When tetragonal V$_{4}$WRu$_{5}$ (P4/mmm, #123) is calculated with DFT (r2SCAN), the V 3d orbital occupancy per atom is 3.8, the V 3d-band center vs. E$_{F}$ (occupied states) is -2.87 eV, the W 5d orbital occupancy per atom is 4.8, the W 5d-band center vs. E$_{F}$ (occupied states) is -2.90 eV, the Ru 4d orbital occupancy per atom is 7.3 and the Ru 4d-band center vs. E$_{F}$ (occupied states) is -3.54 eV.

We ran r2SCAN+rVV10 on C3H5BrCuN3S (P21/c) and found that its H 1s orbital occupancy per atom is 0.6, its occupied H 1s band centre relative to the VBM is -7.34 eV, its S 3p orbital occupancy per atom is 4.4, its occupied S 3p band centre relative to the VBM is -3.87 eV, its Br 4p orbital occupancy per atom is 5.6 and its occupied Br 4p band centre relative to the VBM is -2.99 eV.

When monoclinic PtAuZn (P2/m, #10) is calculated with DFT (r2SCAN), the Pt 5d orbital occupancy per atom is 9.3, the Pt 5d-band center vs. E$_{F}$ (occupied states) is -3.11 eV, the Au 5d orbital occupancy per atom is 9.7, the Au 5d-band center vs. E$_{F}$ (occupied states) is -4.80 eV, the Zn 3d orbital occupancy per atom is 10 and the Zn 3d-band center vs. E$_{F}$ (occupied states) is -7.44 eV.

We ran DFT (r2SCAN) on tetragonal La$_{2}$Co$_{3}$IrSi$_{4}$ (P$\bar{4}$m2, #115) and found that its La 5d orbital occupancy per atom is 2.3, its La 5d-band center vs. E$_{F}$ (occupied states) is -2.97 eV, its La 4f orbital occupancy per atom is 0.2, its La 4f-band center vs. E$_{F}$ (occupied states) is -2.12 eV, its Co 3d orbital occupancy per atom is 7.9 and its Co 3d-band center vs. E$_{F}$ (occupied states) is -2.02 eV.

When rhombohedral tin telluride (SnTe) (R3m, #160) is calculated with r2SCAN+rVV10, the Sn 5s orbital occupancy per atom is 1.9, the occupied Sn 5s band centre relative to the VBM is -6.61 eV, the Sn 5p orbital occupancy per atom is 2.0, the Te 5s orbital occupancy per atom is 1.8, the occupied Te 5s band centre relative to the VBM is -11.77 eV and the Te 5p orbital occupancy per atom is 4.3.

When rhombohedral Pb$_{8}$Cd(BO$_{3}$)$_{6}$ (R$\bar{3}$, #148) is calculated with DFT (r2SCAN), the Pb 6s orbital occupancy per atom is 1.8, the occupied Pb 6s band centre relative to the VBM is -5.45 eV, the Pb 6p orbital occupancy per atom is 1.0, the occupied Pb 6p band centre relative to the VBM is -2.89 eV, the Cd 4d orbital occupancy per atom is 9.9 and the occupied Cd 4d band centre relative to the VBM is -6.15 eV.

When orthorhombic InBi$_{5}$ (Cmmm, #65) is calculated with r2SCAN+rVV10, the In 5s orbital occupancy per atom is 1.7, the In 5s-band center vs. E$_{F}$ (occupied states) is -4.36 eV, the In 5p orbital occupancy per atom is 1.5, the Bi 6s orbital occupancy per atom is 1.9, the Bi 6s-band center vs. E$_{F}$ (occupied states) is -10.84 eV and the Bi 6p orbital occupancy per atom is 3.0.

When orthorhombic CsKPtSe$_{2}$ (Imm2, #44) is calculated with r2SCAN+rVV10, the Se 4p orbital occupancy per atom is 4.8 and the occupied Se 4p band centre relative to the VBM is -2.71 eV.